DFT results

RPBE//r2SCAN+rVV10 run on CaF2(111), reaction Ca(C2H5)* + F* + C2H6(g) → Ca(C2H5)2* + HF(g) at a top Ca atom (originally bonded to 7 F), 1.52 nm² cell (remark: not checked against measurements) finished: ΔE of ligand uptake = 3.62 eV
HSE06-D3(BJ)//r2SCAN+rVV10 run on fluorinated monoclinic HfO2(-111), with 18.3 F per nm², reaction HfBr2* + F* + HBr(g) → HfBr3* + HF(g) at a top Hf atom (originally bonded to 6 F; already out on the surface, 6.3 Å from its lattice site), in a rebuilt form of the surface, 1.31 nm² cell (remark: not checked against measurements; the surface has many rebuilt forms, and lower ones may exist; the surface is metastable, as it has a lower form) finished: ΔE of ligand uptake = 0.13 eV
HSE06-D3(BJ)//r2SCAN+rVV10 run on YF3 (010), reaction YI2* + F* + SiI4(g) → YI3* + SiFI3(g) at a top Y atom (originally bonded to 8 F), lateral cell area of 1.66 nm² (remark: not checked against measurements) finished: ΔE of ligand uptake = -0.39 eV
r2SCAN+rVV10 run on InF3 (01-12), reaction In(OH)2* + F* + H2O(g) → In(OH)3* + HF(g) at a top In atom (originally bonded to 6 F), lateral cell area of 1.17 nm² (remark: not checked against measurements) finished: ΔE of ligand uptake = 0.12 eV
r2SCAN+rVV10 run on β-ZrF4 (-111) surface, reaction Zr(OCH3)3* + F* + Si(CH3)3(OCH3)(g) → Zr(OCH3)4* + SiF(CH3)3(g) at a top Zr atom (originally bonded to 6 F), lateral cell area of 1.80 nm² (remark: not checked against measurements; a state may be metastable) finished: ΔE of ligand uptake = -0.11 eV
rev-vdW-DF2//r2SCAN+rVV10 run on (01-12) GaF3 with one additional GaF3 unit, reaction Ga(NMe2)* + F* + HNMe2(g) → Ga(NMe2)2* + HF(g) at the added Ga atom (originally bonded to 6 F), lateral cell area of 2.01 nm² (remark: not checked against measurements; a state may be metastable) finished: ΔE of ligand uptake = -0.36 eV
rev-vdW-DF2//r2SCAN+rVV10 run on fluorinated α-Al2O3(0001), with 10.2 F per nm², reaction AlBr* + F* + HBr(g) → AlBr2* + HF(g) at a top Al atom (originally bonded to 3 F and 3 O), in a rebuilt form of the surface, 1.37 nm² cell (remark: not checked against measurements; the surface has many rebuilt forms, and lower ones may exist) finished: ΔE of ligand uptake = 0.47 eV
rev-vdW-DF2//r2SCAN+rVV10 run on SnF4 (001), reaction SnI2* + F* + SiI4(g) → SnI3* + SiFI3(g) at a top Sn atom (originally bonded to 6 F), lateral cell area of 1.65 nm² (remark: not checked against measurements; a state may be metastable) finished: ΔE of ligand uptake = -0.75 eV
HSE06-D3(BJ)//r2SCAN+rVV10 run on fivefold site of CrF3(01-12), reaction Cr(NMe2)* + F* + HNMe2(g) → Cr(NMe2)2* + HF(g) at a top Cr atom (originally bonded to 5 F), lateral cell area of 1.27 nm² (remark: not checked against measurements; a ligand is more a radical than an anion; a state may be metastable; another spin state is close in energy; electrons also move or pair; includes a change of distant moments; its electronic state is in doubt) finished: ΔE of ligand uptake = 1.76 eV
rev-vdW-DF2//r2SCAN+rVV10 run on amorphous form of ZrF4, reaction Zr(acac)3* + F* + Sn(acac)2(g) → Zr(acac)4* + SnF(acac)(g) at a top Zr atom (originally bonded to 6 F), lateral cell area of 1.39 nm² (remark: not checked against measurements; a state may be metastable; crowded by its periodic images; one site of one small amorphous model) finished: ΔE of ligand uptake = 0.60 eV
ωB97M-V//r2SCAN+rVV10 run on α-AlF3(01-12), six-coordinated site, reaction Al(CF3COO)* + F* + CF3COOH(g) → Al(CF3COO)2* + HF(g) at a top Al atom (originally bonded to 6 F), lateral cell area of 1.92 nm² (remark: not checked against measurements; a state may be metastable) finished: ΔE of ligand uptake = -0.10 eV
HSE06-D3(BJ)//r2SCAN+rVV10 run on FeCl2 (10-14), reaction Fe* + NH3(g) → Fe(NH3)* at a top Fe atom (originally bonded to 5 Cl), lateral cell area of 1.50 nm² (remark: not checked against measurements) finished: ΔE of ligand uptake = -1.04 eV